DFT results

| compound | space group | case | theory | result |
|---|---|---|---|---|
| B2Co3Zn2 | Cmmm | at the lattice parameters of Co3Al2B2 | MACE-MPA-0 (machine-learned potential) | GH 86.40 GPa; E_VRH 228.6 GPa; ν (Hill average) 0.323; longitudinal sound velocity vl (polycrystalline) 6.405 km/s; transverse wave speed cT in a polycrystalline solid 3.274 km/s; Debye temperature ΘD from the average sound velocity 512.3 K |
| FeGa5Y3 | P-62m | - | DFT (PBEsol) | GH 55.01 GPa; E_VRH 136.4 GPa; elastic constant C11 139.1 GPa; elastic constant C12 36.32 GPa; elastic constant C13 74.38 GPa; elastic constant C33 150.8 GPa |